At the transition-state theory on r2SCAN+rVV10 level, the reaction [C5H9O2]* + Hf(NMe2)4 → NMe2* + [C5H9O2]Hf(NMe2)3 (Hf(NMe2)4 = tetrakis(dimethylamido)hafnium) at a full inhibitor layer of pivalic acid (bound by tBuCOOH + OH* → C5H9O2* + H2O; 2.8 per nm²) on amorphous SiO2 with 4.1 OH per nm² (1.45 nm² cell, gas at 10 Pa) (remark: not checked against measurements; an unconfirmed saddle; one patch of a glass that a learned potential made; the slab has a lower form; with estimated vibrations) shows a log10 of the net rate per site in s⁻¹, ignoring competing reactions (150 °C) of -19.4, a log10 of the net rate per site in s⁻¹, ignoring competing reactions (250 °C) of -17.1 and a log10 of the net rate per site in s⁻¹, ignoring competing reactions (350 °C) of -15.5.